KBeVTe3 (P21/m) | r2SCAN+rVV10 shifted to the HSE06 gap | computed optical absorption onset relative to Eg: 0.47 eV | photon energy at which the direct absorption coefficient reaches 10 μm⁻¹: 1.09 eV | optical absorption coefficient for vertical transitions at a wavelength of 589 nm: 19 per μm | photovoltaic efficiency limit of a 0.5 μm film from direct optical transitions: 0.7 %
BaPb4S5 (Immm) | r2SCAN+rVV10 shifted to the HSE06 gap | computed optical absorption onset relative to Eg: 0.13 eV | photon energy at which the direct absorption coefficient reaches 10 μm⁻¹: 2.34 eV | optical absorption coefficient for vertical transitions at a wavelength of 589 nm: 6.5 per μm | photovoltaic efficiency limit of a 0.5 μm film from direct optical transitions: 26.7 %
MgSnAsP (I212121) | r2SCAN+rVV10 shifted to the HSE06 gap | computed optical absorption onset relative to Eg: 0.08 eV | photon energy at which the direct absorption coefficient reaches 10 μm⁻¹: 2.54 eV | optical absorption coefficient for vertical transitions at a wavelength of 589 nm: 3.8 per μm | photovoltaic efficiency limit of a 0.5 μm film from direct optical transitions: 25.6 %
K4La3CeTe8 (R-3m) | r2SCAN+rVV10 shifted to the HSE06 gap | computed optical absorption onset relative to Eg: 1.08 eV | photon energy at which the direct absorption coefficient reaches 10 μm⁻¹: 3.65 eV | optical absorption coefficient for vertical transitions at a wavelength of 589 nm: 0.00 per μm | photovoltaic efficiency limit of a 0.5 μm film from direct optical transitions: 3.6 %
C20H26Cl6N6O4Pu (P-1) | r2SCAN shifted to the HSE06 gap with spin–orbit coupling | computed optical absorption onset relative to Eg: 1.48 eV | photon energy at which the direct absorption coefficient reaches 10 μm⁻¹: 5.31 eV | optical absorption coefficient for vertical transitions at a wavelength of 589 nm: 0.00 per μm | photovoltaic efficiency limit of a 0.5 μm film from direct optical transitions: 0.5 %
Ba4N2IBr (R-3m) | r2SCAN+rVV10 shifted to the HSE06 gap | computed optical absorption onset relative to Eg: 0.52 eV | photon energy at which the direct absorption coefficient reaches 10 μm⁻¹: 2.95 eV | optical absorption coefficient for vertical transitions at a wavelength of 589 nm: 0.18 per μm | photovoltaic efficiency limit of a 0.5 μm film from direct optical transitions: 12.7 %
K4InPu3O12 (I4/mmm) | r2SCAN shifted to the HSE06 gap | computed optical absorption onset relative to Eg: 0.06 eV | photon energy at which the direct absorption coefficient reaches 10 μm⁻¹: 2.46 eV | optical absorption coefficient for vertical transitions at a wavelength of 589 nm: 6.3 per μm | photovoltaic efficiency limit of a 0.5 μm film from direct optical transitions: 21.0 %
BaSr7Mn3Ti5O24 (Cm) | r2SCAN+U shifted to the HSE06 gap | computed optical absorption onset relative to Eg: 0.44 eV | photon energy at which the direct absorption coefficient reaches 10 μm⁻¹: 2.89 eV | optical absorption coefficient for vertical transitions at a wavelength of 589 nm: 0.0073 per μm | photovoltaic efficiency limit of a 0.5 μm film from direct optical transitions: 11.4 %
CuFeCr2O7 (P1) | r2SCAN+U shifted to the HSE06 gap | computed optical absorption onset relative to Eg: 0.21 eV | photon energy at which the direct absorption coefficient reaches 10 μm⁻¹: 2.05 eV | optical absorption coefficient for vertical transitions at a wavelength of 589 nm: 17 per μm | photovoltaic efficiency limit of a 0.5 μm film from direct optical transitions: 20.1 %
Li3TbY2Se6 (C2/m) | r2SCAN shifted to the HSE06 gap (remark: 4f levels left out) | computed optical absorption onset relative to Eg: 1.14 eV | photon energy at which the direct absorption coefficient reaches 10 μm⁻¹: 3.56 eV | optical absorption coefficient for vertical transitions at a wavelength of 589 nm: 0.00 per μm | photovoltaic efficiency limit of a 0.5 μm film from direct optical transitions: 0.8 %
BiInSeS2 (P21/m) | r2SCAN+rVV10 shifted to the HSE06 gap | computed optical absorption onset relative to Eg: 0.35 eV | photon energy at which the direct absorption coefficient reaches 10 μm⁻¹: 2.48 eV | optical absorption coefficient for vertical transitions at a wavelength of 589 nm: 0.77 per μm | photovoltaic efficiency limit of a 0.5 μm film from direct optical transitions: 17.8 %
BaCe2MnS5 (I4/mcm) | r2SCAN shifted to the HSE06 gap | computed optical absorption onset relative to Eg: 0.14 eV | photon energy at which the direct absorption coefficient reaches 10 μm⁻¹: 3.58 eV | optical absorption coefficient for vertical transitions at a wavelength of 589 nm: 0.00 per μm | photovoltaic efficiency limit of a 0.5 μm film from direct optical transitions: 15.1 %
AgInHfTe3 (Cmcm) | r2SCAN+rVV10 shifted to the HSE06 gap | computed optical absorption onset relative to Eg: 0.19 eV | photon energy at which the direct absorption coefficient reaches 10 μm⁻¹: 1.44 eV | optical absorption coefficient for vertical transitions at a wavelength of 589 nm: 46 per μm | photovoltaic efficiency limit of a 0.5 μm film from direct optical transitions: 8.0 %
CdAsCl (P21/m) | r2SCAN+rVV10 shifted to the HSE06 gap | computed optical absorption onset relative to Eg: 0.42 eV | photon energy at which the direct absorption coefficient reaches 10 μm⁻¹: 3.07 eV | optical absorption coefficient for vertical transitions at a wavelength of 589 nm: 4.5 per μm | photovoltaic efficiency limit of a 0.5 μm film from direct optical transitions: 16.5 %
BaMn2FeSi2O9 (C2) | r2SCAN+U shifted to the HSE06 gap | computed optical absorption onset relative to Eg: 0.16 eV | photon energy at which the direct absorption coefficient reaches 10 μm⁻¹: 3.44 eV | optical absorption coefficient for vertical transitions at a wavelength of 589 nm: 0.00 per μm | photovoltaic efficiency limit of a 0.5 μm film from direct optical transitions: 14.6 %
CaNpO4 (calcium neptunate) (C2/m) | r2SCAN shifted to the HSE06 gap | computed optical absorption onset relative to Eg: 0.24 eV | photon energy at which the direct absorption coefficient reaches 10 μm⁻¹: 2.71 eV | optical absorption coefficient for vertical transitions at a wavelength of 589 nm: 0.00 per μm | photovoltaic efficiency limit of a 0.5 μm film from direct optical transitions: 8.2 %